Simulation summary

[r²SCAN] rhombohedral Ni4Pt3 (R3): site-projected magnetic moment of Pt = 0.36 Bohr magnetons
[r²SCAN] tetragonal BaSrCa2Pt (P4/mmm): site-projected magnetic moment of Ba = 0.18 Bohr magnetons, site-projected magnetic moment of Pt = 0.09 Bohr magnetons
[r²SCAN+rVV10] CuV2F12 (P-1): site-projected magnetic moment of Cu = 0.78 Bohr magnetons
[r²SCAN] Mn5Co6Al (Cmmm): site-projected magnetic moment of Al = -0.12 Bohr magnetons
[r²SCAN] orthorhombic La2Ni8RhAl (Cmmm): site-projected magnetic moment of La = -0.04 Bohr magnetons, site-projected magnetic moment of Rh = 0.29 Bohr magnetons
[r²SCAN] trigonal EuAl2Si2O8 (P-3c1): site-projected magnetic moment of Eu = 6.83 Bohr magnetons
[r²SCAN] Ag6CrF12 (R-3): site-projected magnetic moment of Ag = -0.28 Bohr magnetons, site-projected magnetic moment of Cr = 2.15 Bohr magnetons
[r²SCAN+U] monoclinic NiCo2SiO4 (Cm): site-projected magnetic moment of Ni = 0.89 Bohr magnetons, site-projected magnetic moment of Co = 2.37 Bohr magnetons
[r²SCAN+U] tetragonal Ca3Cu2V3O12 (I41/acd): site-projected magnetic moment of Cu = 0.43 Bohr magnetons
[r²SCAN+U+rVV10] orthorhombic CrV16O41 (Pmm2): site-projected magnetic moment of Cr = 1.03 Bohr magnetons
[r²SCAN+U] Ba2NiPaO6 (Fm-3m): site-projected magnetic moment of Ni = 1.37 Bohr magnetons, site-projected magnetic moment of O = -0.07 Bohr magnetons
[r²SCAN] orthorhombic ordered BaGa0.25Al0.75 (Pmm2): site-projected magnetic moment of Ga = 0.06 Bohr magnetons
[r²SCAN] monoclinic Na2MgUS4 (P2/m): site-projected magnetic moment of U = 1.90 Bohr magnetons
[r²SCAN+rVV10] monoclinic Am(NO3)(SO4)·3H2O (P21/m): site-projected magnetic moment of Am = 5.50 Bohr magnetons
[r²SCAN] Ba5Ga2As (I4/mcm): site-projected magnetic moment of Ga = 0.06 Bohr magnetons
[r²SCAN] K2AgP4O12 (Cc): site-projected magnetic moment of Ag = 0.54 Bohr magnetons